Simulation summary

[DD-RSH-CAM] AlGaSb2 [P-4m2], point defect Ca_Ga, ordered phase of the alloy (remark: spin-orbit coupling matters here, and is left out; may be too deep; this method missed its lab check): transition level above valence band (0/-1) = 0.09 eV, transition level below conduction band (0/-1) = 1.07 eV
[G0W0@r2SCAN + r2SCAN relaxation energies] rhombohedral TiBaO3 [R3m], point defect W_Ba (remark: spin-orbit coupling matters here, and is left out; less sure for a partly filled d or f shell; the host's gap is unsure; not converged with the cell's size; not checked against measurements): transition level above valence band (+3/+2) = 2.99 eV
[DD-r2SCAN] diamond cubic Si [Fd-3m], nearest-neighbor Sb_Si–Si_i pair, overall spin moment 1 μB when the defect charge is 0, 0 μB when it is -1 (remark: it has rearranged away from the named sites): transition level above valence band (0/-1) = 0.81 eV, transition level below conduction band (0/-1) = 0.34 eV
[DD-r2SCAN] wurtzite ZnO [P63mc], Ag on Zn's site next to a vacancy of O, in its lowest form at each charge (remark: not checked against measurements): transition level above valence band (+2/+1) = 0.58 eV, pressure coefficient of the transition level's height above the valence band (+2/+1) = -32 meV/GPa, pressure coefficient of the transition level's depth below the conduction band (+2/+1) = 48 meV/GPa
[HSE06] beta-Ga2O3 [C2/m], point defect K_Ga, Ga sublattice position coordinated by 4 O atoms, mean separation 1.84 Å, total spin magnetization 4 μB (charge state +2), 3 μB (charge state +1), metastable state of the +1 defect (remark: the same atoms are lower as another defect; the spin is unsure): transition level above valence band (+2/+1) = 0.34 eV, transition level below conduction band (+2/+1) = 3.87 eV
[DD-r2SCAN] hexagonal GaN, nearest-neighbor S_N–V_Ga pair, overall spin moment 1 μB when the defect charge is -1, 0 μB when it is -2: transition level above valence band (-1/-2) = 2.19 eV, transition level below conduction band (-1/-2) = 1.50 eV
[HSE06] free-standing WSi2N4 monolayer with an Au adatom (remark: such values missed their lab check): transition level above valence band (+1/0) = -0.16 eV, transition level below conduction band (+1/0) = 2.80 eV, transition level relative to the vacuum level (+1/0) = -5.64 eV, transition level above valence band (0/-1) = 1.29 eV, transition level below conduction band (0/-1) = 1.35 eV, transition level relative to the vacuum level (0/-1) = -4.19 eV
[DD-r2SCAN] baddeleyite-type HfO2, nearest-neighbor Al_Hf–Cu_i pair, most stable configuration of each charge state (remark: not checked against measurements): transition level above valence band (+2/+1) = 1.21 eV, pressure coefficient of the transition level's height above the valence band (+2/+1) = -1 meV/GPa, pressure coefficient of the transition level's depth below the conduction band (+2/+1) = 8 meV/GPa